DFT results

InSb (indium antimonide), (110) thin film, slab thickness of about 12 Å
functional: GGA-PBEsol
calculated smallest direct gap: 0.475 eV

GaAlPSb, (11-20) film, about 8 Å thick (on the ordered crystal's own axes), with N for the outermost Sb
functional: GGA-PBE
calculated smallest direct gap: 1.316 eV